The Ga_Nb^× defect in lacunar spinel GaNb4Se8 (26-atom cell) was studied in PBE, where its mean density of states in a window of roughly ±0.4 eV centred on EF equals 0.450 states/eV per atom.

Within PBE+D3(BJ), the (100) surface of MgCd4Se5 (I-4m2) (8.6 Å film) is found to have a computed bandgap energy of 1.8 eV.

The As_P defect (site 2 of 3) in a sheet of SiP (1 in 18) was studied in PBE0@PBE (remark: doubtful), where its EA equals 3.2 eV.

A neutral Zr vacancy in ZrSiTe (P4/nmm) (24-atom cell, from the pure elements) was studied in PBEsol, where its E_form equals 4.3 eV.

Within PBEsol, the Al_Sc defect in InScGa2O6 (R3, rhombohedral) (1 in 4) is found to have a computed width of the largest electronic gap close to EF of 2.759 eV and a computed energy separation between the highest filled and lowest empty states of 2.759 eV.

Measurements on InP (zincblende, F-43m) find a work function of 4.65 eV (5e+15 carriers per cm³, 300 K, n-type, photoemission). Within RPBE, rock salt InP (001) (Fm-3m, cubic) (10.9 Å film) is found to have a WF of 4.6 eV.

Within PBEsol, MgSiAsP (I2_12_12_1, orthorhombic) (remark: doubtful) is found to have a direction-averaged optical dielectric constant of 9.562 and a direction-averaged n(0) of 3.092.

Within rev-vdW-DF2, a (010) film of PdAuSn8 (about 12 Å thick (on the ordered crystal's own axes), with In for the outermost Sn) (remark: doubtful) is found to have a mean density of states in a window of roughly ±0.2 eV centred on EF of 0.435 states/eV per atom.

TiSnSiO6 (P1, triclinic) was studied in r2SCAN, where its volume equals 15 A^3/atom.

C40 NbSi2 (0001) (4.4 Å film) was studied in PBEsol, where its mean density of states in a window of roughly ±0.2 eV centred on EF equals 0.769 states/eV per atom.

Within HSE06@PBE, α-quartz GeO2 (0001) (P3_121, trigonal) (5.7 Å film) is found to have an EA of 5.7 eV.

Within MACE-MPA-0 (machine-learned potential), Ni3In2Bi2 (110) (C2/m, monoclinic) (4.0 Å film) is found to have a γ_surf of 0.7 J/m2.

CdAs (010) (Pbca, orthorhombic) (3.9 Å film) was studied in HSE06@PBE, where its computed bandgap energy equals 1.4 eV.

Within PBE, Li2BrCl (P4/mmm) is found to have a shear modulus (VRH average) of 18.09 GPa, a VRH Young's modulus of 45.05 GPa, a mixing enthalpy with respect to Fm-3m LiCl and Fm-3m LiBr of 14.63 meV/atom, a ν (Hill average) of 0.245, a longitudinal sound velocity vl (polycrystalline) of 4.359 km/s and an isotropic aggregate VS of 2.534 km/s.

LaScTa2O8 (C2, monoclinic) was studied in LDA, where its average bond length from Ta to its 4 closest atoms equals 1.907 Å.

Within HSE06@PBE, a sheet of In4Ga4Se3STe4 (remark: doubtful) is found to have an EA of 3.6 eV.

Within rev-vdW-DF2, a sheet of C (R-3m, rhombohedral) (4 layers) (remark: without LO-TO splitting) is found to have a highest phonon wavenumber at q = 0 (without LO–TO splitting) of 1574 1/cm.

ScInAl2O6 (R3, rhombohedral) was studied in MACE-MPA-0 (machine-learned potential), where its isotropic aggregate VS equals 4.401 km/s and its θD from elastic constants equals 669.4 K.

The V_W^× defect in ordered W0.5Mo0.5Si2 (P2_1/m, monoclinic) (24-atom cell) was studied in PBE, where its mean density of states in a window of roughly ±0.4 eV centred on EF equals 0.112 states/eV per atom.

Within PBEsol, the Ge_As defect (site 1 of 2) in ordered AlP0.6As0.4 (R3m, rhombohedral) (1 in 8) is found to have a substitution energy of 1.8 eV.

ilmenite-type NaNbO3 (10-11) (17.9 Å film) was studied in r2SCAN, where its ionization potential equals 6.8 eV.

Within LDA, BeZn2S3 (11-20) (P3m1, trigonal) (7.3 Å film) is found to have an EA of 3.6 eV.

The Li_i^× defect in MnZnAl4Te8 (P1, triclinic) (28-atom cell, from the pure elements) was studied in r2SCAN (remark: doubtful: it includes the strain energy of another functional's geometry), where its E_form equals -0.3 eV.

TaSiC2 (11-20) (P3m1, trigonal) (4.8 Å film) was studied in PBEsol, where its WF equals 4.3 eV.